Within DFT (r2SCAN), an O atom (bonded to 4 In at 2.20 to 2.36 Å) in amorphous In-Ga-Zn oxide (In:Ga:Zn = 2:1:2) (defect-free, quenched sample 3) (remark: such values missed their lab check; a learned potential made the glass) is found to have a ¹⁷O quadrupolar coupling constant C_Q of -2.45 MHz and a quadrupole asymmetry parameter η of 0.45. Within harmonic transition-state theory on optB88-vdW//rev-vdW-DF2, the reaction Ru(cymene)(tmm)* → Ru(cymene)* + tmm* on Ru(0001) (cymene: p-cymene, tmm: trimethylenemethane) (remark: the same calculation in rev-vdW-DF2 missed its lab check on barriers; the path may rise further; only an estimate, as no saddle converged) is found to have a log10(k1/s⁻¹), forward step, T = 200 °C of 0.3, a log10(k1/s⁻¹), forward step, T = 300 °C of 2.5, a log10(k1/s⁻¹), forward step, T = 400 °C of 4.1, a 300 °C reverse rate constant per site at unit coverages, log10(k/s⁻¹) of -24.3 and a log10 of the reactive sticking coefficient at 300 °C of -0.5. Within r2SCAN+rVV10//rev-vdW-DF2, Mo4O11 in P21/c (remark: not checked against measurements; has imaginary modes; its phonons are doubtful) is found to have a Gf at 200 °C vs. solid Mo and O₂ gas at 1 bar (harmonic) of -1.798 eV per atom, a Gf at 300 °C vs. solid Mo and O₂ gas at 1 bar (harmonic) of -1.734 eV per atom and a Gf at 400 °C vs. solid Mo and O₂ gas at 1 bar (harmonic) of -1.670 eV per atom. Within r2SCAN+rVV10, polar orthorhombic (Pca21) ZrO₂ with Y on 6.25% of the cation sites and Ta on 6.25% of the cation sites ((001) film, equibiaxial strain +2%, one SQS realization, cell contents Zr₂₈Y₂Ta₂O₆₄) is found to have an ECN of O of 3.3 and a mean bond length of oxygen atoms of 2.151 Å.